Simulation summary

Formula & Space group & Method & Result \\
\hline
K4OsO4 & C2/m, No. 12 & HSE06 & maximum absolute site-projected moment within Os spheres 0.84 μ_B; maximum absolute site-projected moment within O spheres 0.14 μ_B \\
CoMn3O8 & P6_3mc, No. 186 & HSE06 & maximum absolute site-projected moment within Mn spheres 2.62 μ_B; maximum absolute site-projected moment within Co spheres 0.98 μ_B \\